Computed values

| Crystal | System | Theory | Remark | Gibbs energy barrier at 80 °C (largest rise from the reactants or any minimum reached first) [kJ/mol] | Log10 of the Eyring rate per bond in s⁻¹ (80 °C, 1 mol/L of preassociated etchant) |
|---|---|---|---|---|---|
| the aqueous cleavage of the Si-Si bond of Si(SiH3)(OH)2-SiH3 (a cluster model of silicon) by F⁻ with NH4⁺ | 3 further explicit waters, etchant at 1 mol/L, its parts already together, associative path | ωB97M-V/SMD//B3LYP-D4 | this method missed its lab check; the change with temperature is unreliable | 50.8 | 5.4 |
| HCl attack on an Y(OH)2(H2O)-OY(OH)2(H2O) cluster representing Y2O3 with Y–O bond rupture in aqueous medium | with 3 extra waters treated explicitly, 1 mol L⁻¹ preassembled etchant, metal first coordinates the incoming group | ωB97M-V/SMD//B3LYP-D4 | this method missed its lab check; the change with temperature is unreliable; the metal has fewer neighbors than in many solids, so may react far more easily than its film; the metal may hold too few waters; ωB97M-V's barriers on metals are below measured ones; forms with a further bridge, which can be much lower, were left out | 57.1 | 4.4 |